Calculated properties

the gas-phase ligand exchange WH(O)2Cl + AlH3 → WH2(O)2 + AlH2Cl was studied in PBE0-D3(BJ)//ωB97X-D3(BJ) (remark: not checked against measurements), where its ΔH_TS (298 K, singlet, step 2 of 2, vs. separated reactants) equals -125.2 kJ/mol.
Within HISS + transition-state theory with r²SCAN prefactors, amorphous indium silicon oxide (In:Si = 5:1 in atomic ratio) with interstitial hydrogen (averaged over sites) (remark: a learned potential made the glass; not checked against measurements) is found to have a log10(k/s⁻¹) for the lowest-barrier proton transfer between O atoms at 100 °C, q = +1 of 3.8, a log10(k/s⁻¹) for the lowest-barrier proton transfer between O atoms at 250 °C, q = +1 of 6.5 and a log10(k/s⁻¹) for the lowest-barrier proton transfer between O atoms at 400 °C, q = +1 of 8.0.